Computed values

As1 Au1 C2 V4 in P-6m2 by DFT (r2SCAN) (remark: metallic, and in good metals electrons carry most of the heat) -> B/G 2.27, longitudinal sound velocity 6.19 km s⁻¹, shear sound velocity 3.26 km s⁻¹, Debye velocity 3.64 km s⁻¹, θD 472 K, minimum lattice thermal conductivity κ_min 1.3 W m⁻¹ K⁻¹
Mn5 Ta1 Ti4 in P4/mmm by DFT (r2SCAN) -> theoretical Eg 0.00 eV
Bi2 O5 Pd1 in Pnma by hybrid DFT (HSE06) -> theoretical minimum vertical gap between the valence and conduction bands 1.38 eV, theoretical E_gap with SO coupling 1.00 eV, theoretical SOC-corrected minimum direct gap 1.38 eV
Mo2 Si5 Ti4 in Ibam by DFT (r2SCAN) -> formation energy from the elements -0.72 eV/atom